- CoSi2(111) (bare, Si-Co-Si termination), surface Si atom (bonded to 3 Co and Si, and to Mo of the adsorbate; 0.1 Å above the adsorbate-free surface's top heavy atom) beside intact adsorbed Mo(CO)6, adsorbed at an areal density of 0.91/nm²: r2SCAN+rVV10 (remark: at best metastable, as a reacted form is lower) shortest bond length Si-Co 2.23 Å, longest bond length Si-Co 2.30 Å, bond length Si-Si 2.55 Å, bond length Si-Mo (to the adsorbate) 2.96 Å